First-principles data

A Zn_Co center (site 4 of 4) in Co8Ge5Si3 (R3, No. 146) (1 of 16 replaced) was studied in SevenNet-0 (machine-learned potential), where its substitution energy E_sub equals 1.60 eV.
A Cu_In center in indium monotelluride-II (1 of 16 replaced) was studied in r2SCAN (remark: doubtful), where its substitution energy E_sub equals 0.82 eV.